When HAsO₃ (P2₁/c, monoclinic) is calculated with r2SCAN+rVV10 shifted to the HSE06 gap, the static index of refraction (electronic only) is 1.67, the electronic contribution to the dielectric constant is 2.80, the refractive index at 589 nm is 1.69, the Δn (long-wavelength limit) is 0.093, the Δn at 589 nm is 0.096 and the Abbe number is 56.

We ran r2SCAN+rVV10 shifted to the HSE06 gap on Rb₃DyBi₂Te₆ (C2/m, monoclinic) and found that its static index of refraction (electronic only) is 2.98, its electronic contribution to the dielectric constant is 8.88, its refractive index at 589 nm is 3.70, its Δn (long-wavelength limit) is 0.346, its Δn at 589 nm is 0.817 and its E_onset (direct absorption, α = 1/μm) is 2.45 eV.

We ran r2SCAN shifted to the HSE06 gap with spin–orbit coupling on Ba₄BiScTi₄O₁₅ (Cmmm, orthorhombic) and found that its static index of refraction (electronic only) is 2.37, its electronic contribution to the dielectric constant is 5.62, its refractive index at 589 nm is 2.49, its Δn (long-wavelength limit) is 0.017, its Δn at 589 nm is 0.019 and its Abbe number is 14.

When GaPSe2S2 (C2) is calculated with r2SCAN+rVV10 shifted to the HSE06 gap, the static index of refraction (electronic only) is 2.48, the electronic contribution to the dielectric constant is 6.16, the refractive index at 589 nm is 2.63, the Δn (long-wavelength limit) is 0.094, the Δn at 589 nm is 0.094 and the Abbe number is 13.

When RbBa2PaS5 (Immm) is calculated with r2SCAN+rVV10 shifted to the HSE06 gap, the static index of refraction (electronic only) is 2.19, the electronic contribution to the dielectric constant is 4.81, the refractive index at 589 nm is 2.35, the Δn (long-wavelength limit) is 0.100, the Δn at 589 nm is 0.109 and the E_onset (direct absorption, α = 1/μm) is 2.75 eV.

When Ce₃Si₆N₁₁ (P4bm, tetragonal) is calculated with r2SCAN shifted to the HSE06 gap, the static index of refraction (electronic only) is 2.06, the electronic contribution to the dielectric constant is 4.23, the refractive index at 589 nm is 2.09, the Δn (long-wavelength limit) is 0.063, the Δn at 589 nm is 0.070 and the Abbe number is 40.

We ran r2SCAN shifted to the HSE06 gap on K₂In₂RuO₆ (C2/m, monoclinic) and found that its static index of refraction (electronic only) is 2.34, its electronic contribution to the dielectric constant is 5.47, its refractive index at 589 nm is 3.11, its Δn (long-wavelength limit) is 0.974, its Δn at 589 nm is 2.526 and its E_onset (direct absorption, α = 1/μm) is 1.93 eV.

When C₁₇H₁₉IrOS (P-1, triclinic) is calculated with r2SCAN+rVV10 shifted to the HSE06 gap, the static index of refraction (electronic only) is 1.89, the electronic contribution to the dielectric constant is 3.59, the refractive index at 589 nm is 1.96, the Δn (long-wavelength limit) is 0.158, the Δn at 589 nm is 0.174 and the Abbe number is 15.